Computed values

GaF3(01-12) at its sixfold site, reaction Ga* + 3 F* + SiBr4(g) → Ga vacancy + GaF2Br(g) + SiFBr3(g) at a top Ga atom (originally bonded to 6 F), 2.01 nm² cell
functional: ωB97M-V//r²SCAN+rVV10
remark: r2SCAN+rVV10 missed its lab check on which materials etch
total reaction energy per atom removed: 3.28 eV

MgF2 (110), reaction Mg* + 2 F* + 2 CF3COOH(g) → Mg vacancy + Mg(CF3COO)2(g) + 2 HF(g) at a top Mg atom (originally bonded to 5 F), 1.58 nm² cell
functional: rev-vdW-DF2//r²SCAN+rVV10
remark: r2SCAN+rVV10 missed its lab check on which materials etch
total reaction energy per atom removed: 4.64 eV

clean (111) surface of bixbyite Y2O3, reaction Y* + 3 HCl(g) + en(g) → Y vacancy holding 3 H + YCl3(en)(g) (en = ethylenediamine) at a top Y atom (originally bonded to 5 O), 1.94 nm² cell
functional: rev-vdW-DF2//r²SCAN+rVV10
remark: not checked against measurements
total reaction energy per atom removed: -2.38 eV

solid LiF (Fm-3m), etch reaction LiF(s) + N2H4(g) → LiF(N2H4)(g)
functional: HSE06-D3(BJ)//r²SCAN+rVV10
remark: only r2SCAN+rVV10 has a lab check's verdict
total reaction energy per atom removed: 2.09 eV

HfF4 (-111), reaction Hf* + 4 F* + 3 SiH4(g) → Hf vacancy + HfH3F(g) + 3 SiH3F(g) at a top Hf atom (originally bonded to 6 F), 1.78 nm² cell
functional: rev-vdW-DF2//r²SCAN+rVV10
remark: r2SCAN+rVV10 missed its lab check on which materials etch
total reaction energy per atom removed: 5.87 eV

fluorine-terminated m-HfO2(-111) with a F surface density of 18.3 nm⁻², reaction Hf* + 4 F* + 2 Ga(NMe2)3(g) → Hf vacancy + HfF2(NMe2)2(g) + 2 GaF(NMe2)2(g) at a top Hf atom (originally bonded to 6 F; already out on the surface, 6.3 Å from its lattice site), in a rebuilt form of the surface, 1.31 nm² cell
functional: rev-vdW-DF2//r²SCAN+rVV10
remark: r2SCAN+rVV10 missed its lab check on which materials etch; the surface has many rebuilt forms, and lower ones may exist; the surface is metastable, as it has a lower form
total reaction energy per atom removed: 2.79 eV

solid CuCl2 (C2/m), etch reaction CuCl2(s) + Hacnac(g) → CuCl(acnac)(g) + HCl(g) (acnac = 4-iminopent-2-en-2-olate)
functional: HSE06-D3(BJ)//r²SCAN+rVV10
remark: only r2SCAN+rVV10 has a lab check's verdict
total reaction energy per atom removed: 1.56 eV

solid MgCl2 (R-3m), etch reaction MgCl2(s) + 2 Htfac(g) → Mg(tfac)2(g) + 2 HCl(g) (tfac = trifluoroacetylacetonate)
functional: ωB97M-V//r²SCAN+rVV10
remark: only r2SCAN+rVV10 has a lab check's verdict
total reaction energy per atom removed: 1.37 eV